First-principles data

Compound  Case  Functional  Result
adsorbed CO₂ on the Ni-terminated (100) surface of δ-Ni₂Si (axis convention b < a < c)  -  rev-vdW-DF2  nearest-neighbour O_ads–Ni_surf distance 2.02 Å; nearest-neighbour C_ads–Ni_surf distance 1.91 Å; d_max(O-C) within the adsorbate 1.24 Å
H2O adsorbed on bare Ni(111)  coverage 1.20 per nm², intact  vdW-DF2  shortest interfacial O-Ni bond, adsorbate O to substrate Ni 2.26 Å